Computed values

ordered Ba<sub>0.75</sub>Sr<sub>0.25</sub>IBr (space group Pm, #6); hybrid DFT (HSE06) (remark: doubtful: it includes the strain energy of another functional's geometry); enthalpy of mixing ΔH<sub>mix</sub> from the Pnma end members BaIBr and SrIBr 3.201 meV atom⁻¹